First-principles data

Compound & Symmetry & Case & Theory & Result \\
\hline
BaAs2O6 & P-31m & - & DFT-r2SCAN & V/N 13.6 Å3/atom \\
KCa3GaAl2Ge3O14 & P1 & - & the Bethe-Salpeter equation (on r2SCAN's bands, from G0W0's gap) & computed E_opt (lowest bright exciton, QP gap from G0W0) 5.86 eV \\
Hf2RhIr & Fm-3m & - & r2SCAN, with independent particles & Im(ñ) of the film at 193 nm 2.24; n (film, λ = 193 nm) 2.30; thickness giving an optical density (OD) of 3 at a wavelength of 193 nm 46 nm \\
Mn2SbTe & P-6m2 & double counting: following, bands: r2scan, kelvin: 600, wavelength: 5000 & r2SCAN+DMFT at 600 K with no U on the anions & band gap in the paramagnetic state (DMFT optics) 0.0 eV; reflectivity at 5000 nm (DMFT) 78 %; DMFT absorption coefficient at 5000 nm 20.0 per μm; DMFT optical spectral weight below 0.5 eV relative to band theory 58 %; α_sol (flat metal surface, DMFT) 59 %; visible light transmittance of a 10 nm metal film (DMFT) 43 % \\
ZnGa2GeN4 & Pmn21 & (230) surface & DFT-r2SCAN & surface energy γ 1.81 J/m2 \\
TiTaN2 & P63/mmc & - & r2SCAN+rVV10 & ρ 10.66 g/cm3; ΔE vs. competing phases 64 meV/atom; E_coh 7.37 eV per atom; DOS at the Fermi level 0.47 per eV per atom \\
B6TeO12 & R-3 & (01-12) surface & DFT-r2SCAN & surface energy γ 0.13 J/m2 \\
CsBaBi & Pnma & - & DFT-r2SCAN & magnetization M 0.00 μB/atom \\